Simulation summary

Er2Ni2In (Cmmm), (001) surface, ending in half a plane of Er over Ni2In
functional: r2SCAN
Δz of surface Er (positive away from the slab center): -0.19 Å

Zr5Ga (110) surface (Cmmm), terminated by half a plane of Zr over Zr and Zr
functional: r2SCAN
Δz of surface Zr (positive away from the slab center): -0.25 Å

PtGeSe (010) surface (Pca21), terminated by Se over Pt
functional: r2SCAN
Δz of surface Se (positive away from the slab center): 0.05 Å

Sm5Ir2 (C2/c), (001) surface, ending in SmIr over Sm
functional: r2SCAN
Δz of surface Sm (positive away from the slab center): -0.11 Å
Δz of surface Ir (positive away from the slab center): -0.31 Å

Pd8In2Se (001) surface (P4/mmm), terminated by half a plane of Se over 2 Pd
functional: r2SCAN
Δz of surface Se (positive away from the slab center): -0.27 Å

Sr2(O2)F2 (C2/m), (110) surface, ending in SrF over O
functional: r2SCAN
Δz of surface Sr (positive away from the slab center): -0.14 Å
Δz of surface F (positive away from the slab center): 0.64 Å

Sr4Mg3Ag (001) surface (P4/mmm), terminated by half a plane of Ag over Sr
functional: r2SCAN
Δz of surface Ag (positive away from the slab center): -0.94 Å

NaLuP2S6 (-112) surface (P-1), terminated by S (out of 3 S) over S, 2 S (out of 3 S) and S
functional: r2SCAN
Δz of surface S (positive away from the slab center): -0.38 Å

SrSiS3 (C2/m), (001) surface, ending in SrS3 over 2 Si
functional: r2SCAN
Δz of surface S (positive away from the slab center): 0.09 Å
Δz of surface Sr (positive away from the slab center): -0.27 Å

Sc4Pd3Cu (100) surface (P4/mmm), terminated by half a plane of Sc over Pd3Cu
functional: r2SCAN
Δz of surface Sc (positive away from the slab center): -0.20 Å

TcAl6 (111) surface (Cmcm), terminated by Al over Al and 2 Al
functional: r2SCAN
Δz of surface Al (positive away from the slab center): -0.15 Å

Ta4MoFe (103) surface (P4/mmm), terminated by Ta4MoFe over Ta4MoFe
functional: r2SCAN
Δz of surface Ta (positive away from the slab center): -0.05 Å
Δz of surface Fe (positive away from the slab center): -0.23 Å
Δz of surface Mo (positive away from the slab center): -0.03 Å

PtSn4-type IrSn4 (001) surface, terminated by 2 Sn over Ir
functional: r2SCAN
Δz of surface Sn (positive away from the slab center): -0.13 Å

chalcopyrite zinc silicon phosphide (101) surface (I-42d), terminated by half a plane of P over Zn
functional: r2SCAN
Δz of surface P (positive away from the slab center): -0.29 Å

Zr4NiP (P4/mcc), (101) surface, ending in 2 Zr over NiP
functional: r2SCAN
Δz of surface Zr (positive away from the slab center): -0.15 Å

Li3HoSb2 (P-3m1), (0001) surface, ending in half a plane of Li over Li and Sb
functional: r2SCAN
Δz of surface Li (positive away from the slab center): -0.48 Å

YIn(BO3)2 (R-3), (01-12) surface, ending in half a plane of O over half a plane of B2O2, half a plane of O and YIn
functional: r2SCAN
Δz of surface O (positive away from the slab center): -1.91 Å

MnRu6Si5 (100) surface (Cmmm), terminated by MnRu6Si5 over MnRu6Si5
functional: r2SCAN
Δz of surface Mn (positive away from the slab center): 0.22 Å
Δz of surface Ru (positive away from the slab center): -0.10 Å

rhombohedral barium cyanamide (10-10) surface, terminated by N over Ba
functional: r2SCAN
Δz of surface N (positive away from the slab center): -0.23 Å

tin triphosphide (10-11) surface (R-3m), terminated by SnP over 2 P
functional: r2SCAN
Δz of surface Sn (positive away from the slab center): 0.21 Å
Δz of surface P (positive away from the slab center): -0.23 Å

BaSn (010) surface (Cmcm), terminated by Ba over Sn
functional: r2SCAN
Δz of surface Ba (positive away from the slab center): -0.06 Å

tellurium tetrafluoride (100) surface (P212121), terminated by F over F (out of TeF), F, Te (out of TeF), F and F
functional: r²SCAN+rVV10
Δz of surface F (positive away from the slab center): -0.07 Å

TaIrSi (001) surface (Pnma), terminated by Ir over Si
functional: r2SCAN
Δz of surface Ir (positive away from the slab center): -0.22 Å

LaZn2PN4 (100) surface (I-42m), terminated by 2 N over LaZn2P
functional: r2SCAN
Δz of surface N (positive away from the slab center): -0.07 Å

Ca3NiAg (001) surface (P21/m), terminated by Ca over Ag
functional: r2SCAN
Δz of surface Ca (positive away from the slab center): 0.05 Å

luzonite Cu3AsS4 (001) surface, terminated by half a plane of Cu over 2 S
functional: r2SCAN
Δz of surface Cu (positive away from the slab center): -1.01 Å

cubic nickel diphosphide (100) surface (Pa-3), terminated by P over Ni
functional: r2SCAN
Δz of surface P (positive away from the slab center): -0.31 Å

Mo2Cr3C2 (001) surface (C2/m), terminated by half a plane of Cr over Mo
functional: r2SCAN
Δz of surface Cr (positive away from the slab center): 0.03 Å

ScVP (P4/nmm), (001) surface, ending in Sc over P
functional: r2SCAN
Δz of surface Sc (positive away from the slab center): -0.09 Å

Mn2Ni3Pt3 (112) surface (Pmmm), terminated by Mn2Ni3Pt3 over Mn2Ni3Pt3
functional: r2SCAN
Δz of surface Pt (positive away from the slab center): -0.01 Å
Δz of surface Mn (positive away from the slab center): 0.07 Å
Δz of surface Ni (positive away from the slab center): -0.09 Å

ZnBeTe2 (I-42d), (102) surface, ending in Te over Zn2Be2Te2
functional: r²SCAN+rVV10
Δz of surface Te (positive away from the slab center): 0.17 Å

Ta3B2 (100) surface (P4/mbm), terminated by Ta over B
functional: r2SCAN
Δz of surface Ta (positive away from the slab center): -0.17 Å